DFT results

Formula  Symmetry  System  Functional  Remark  Result
L12 Ni₃Sn  -  -  BEEF-vdW  -  electronic density of states near the Fermi level (within about 0.4 eV) 0.943 states/eV per atom
Pt₄NiCuAl₉  P1  V_{Pt}× (site 4 of 4), supercell size: 45 atoms  DFT (PBEsol)  -  electronic density of states near the Fermi level (within about 0.4 eV) 0.447 states/eV per atom
Ti2Se3  R-3  Sn substituting for Ti (site 3 of 3), 25% Sn  GFN1-xTB (tight binding)  doubtful: the average over energy may be far from the value at the Fermi level itself, and can even change the other way  electronic density of states near the Fermi level (within about 0.4 eV) 2.034 states/eV per atom
Fe3Al  Fm-3m  Ga substituting for Fe (next to 8 Fe), 8.33% Ga  DFT (PBEsol)  -  electronic density of states near the Fermi level (within about 0.4 eV) 1.103 states/eV per atom; spin polarization around the Fermi energy -29.20 %; M_tot per cell 19.6 Bohr magnetons; maximum spin magnetic moment on a single atom 2.477 Bohr magnetons
Mo₂Ru₃Co₂  P3m1  -  AM05  doubtful  electronic density of states near the Fermi level (within about 0.4 eV) 1.065 states/eV per atom; spin polarization around the Fermi energy -3.05 %; maximum spin magnetic moment on a single atom 1.508 Bohr magnetons
Hf₄VC₅  R-3m  Vac_{Hf}× (site 2 of 2), supercell size: 30 atoms  vdW-DF2  -  electronic density of states near the Fermi level (within about 0.4 eV) 0.280 states/eV per atom
Ti4ZnGeC2  P-6m2  B substituting for C, 1 in 8  HSE06 hybrid DFT  -  electronic density of states near the Fermi level (within about 0.4 eV) 0.351 states/eV per atom
Y₃PdAg₂  P-3m1  Pt_{Pd}, 1 in every 6 substituted  DFT-LDA  -  electronic density of states near the Fermi level (within about 0.4 eV) 0.734 states/eV per atom
Ba2Au5As3  C222  Pb substituting for Au (site 4 of 4), 1 in 15  SCAN+rVV10  -  electronic density of states near the Fermi level (within about 0.4 eV) 0.354 states/eV per atom
Hf₂IrAl₃  R-3m  Hf_{Al}×, supercell size: 24 atoms  HSE06 hybrid DFT  -  electronic density of states near the Fermi level (within about 0.4 eV) 0.505 states/eV per atom
ZrAuAl₂  P4/mmm  V_{Al}×, supercell size: 32 atoms  r2SCAN+D3(BJ)+SOC  -  electronic density of states near the Fermi level (within about 0.4 eV) 0.403 states/eV per atom
YScGe₄  P2/c  -  DFT (PBEsol)  -  electronic density of states near the Fermi level (within about 0.4 eV) 0.392 states/eV per atom